{"formula": "Pd7PbP2", "sg": "I4/mmm", "xc": "r2SCAN+SOC", "remark": "doubtful", "density of electronic states g(E) within roughly 0.2 eV on either side of the Fermi level [states/eV per atom]": 0.403}
{"formula": "HfV2In", "sg": "P4/mmm", "xc": "AM05", "remark": "not the ground state; doubtful", "density of electronic states g(E) within roughly 0.2 eV on either side of the Fermi level [states/eV per atom]": 1.432, "average Fermi velocity [10⁵ m/s]": 1.973}
{"formula": "ReO3", "sg": "P6/mmm", "xc": "PBEsol", "density of electronic states g(E) within roughly 0.2 eV on either side of the Fermi level [states/eV per atom]": 0.195, "average Fermi velocity [10⁵ m/s]": 7.513}
{"formula": "Na2Hg2CaBi2", "sg": "R-3m", "xc": "r2SCAN", "density of electronic states g(E) within roughly 0.2 eV on either side of the Fermi level [states/eV per atom]": 0.324}
{"formula": "Sc5GeTe4", "sg": "I4/m", "xc": "r2SCAN", "density of electronic states g(E) within roughly 0.2 eV on either side of the Fermi level [states/eV per atom]": 0.612}
{"formula": "H-phase Ti2AlC", "xc": "MS-PBEl", "density of electronic states g(E) within roughly 0.2 eV on either side of the Fermi level [states/eV per atom]": 0.330}
{"formula": "Co4LiGaGe2", "sg": "P4/mmm", "xc": "SCAN", "density of electronic states g(E) within roughly 0.2 eV on either side of the Fermi level [states/eV per atom]": 0.562}
{"formula": "PuRhAl", "sg": "P-62m", "xc": "PBEsol", "remark": "not the ground state", "density of electronic states g(E) within roughly 0.2 eV on either side of the Fermi level [states/eV per atom]": 2.583, "spin polarization near the Fermi level [%]": 69.34, "largest local spin magnetic moment μ_spin [μB]": 4.673}